DFT results

When a neutral boron interstitial defect (B_i) in CoAl11 (P-3m1) (48-atom cell) is calculated with LDA (remark: doubtful), the total magnetic moment per cell is 0.000 Bohr magnetons. We ran PBEsol on an yttrium-on-strontium substitution (Y_Sr) (6-fold site) in Sr2MoO5 (C2/m) (1 in 8) and found that its total magnetic moment per cell is 1 Bohr magnetons and its largest single-site spin moment (m_max) is 0.245 Bohr magnetons. We ran r2SCAN on a neutral selenium self-interstitial (Se_i) in RbAg3Se2 (P-3m1) (36-atom cell) and found that its total magnetic moment per cell is 2 Bohr magnetons and its largest single-site spin moment (m_max) is 0.650 Bohr magnetons. We ran HSE03 on neutral antisite cobalt on the iridium sublattice (Co_Ir) in Ti4Ir2Co (R-3m) (28-atom cell) (remark: doubtful) and found that its total magnetic moment per cell is 3.723 Bohr magnetons. When a neutral barium vacancy (V_Ba) in BaScAsO5 (C2/c) (32-atom cell) is calculated with N12, the total magnetic moment per cell is 2 Bohr magnetons and the largest single-site spin moment (m_max) is 0.659 Bohr magnetons. When a neutral silver vacancy (V_Ag) in K2NaAg3C6N6 (P-31m) (36-atom cell) is calculated with r2SCAN+rVV10, the total magnetic moment per cell is 1 Bohr magnetons and the largest single-site spin moment (m_max) is 0.192 Bohr magnetons. When Si substituting for Nb in fergusonite YNbO4 (C2/c) (1 in 4) is calculated with PBEsol, the total magnetic moment per cell is 1 Bohr magnetons and the largest single-site spin moment (m_max) is 0.126 Bohr magnetons. We ran r2SCAN+rVV10 on a gold-on-silicon substitution (Au_Si) (site 3 of 3) in HP2-SiS2 (P21/c) (1 in 12) and found that its total magnetic moment per cell is 1 Bohr magnetons and its largest single-site spin moment (m_max) is 0.208 Bohr magnetons.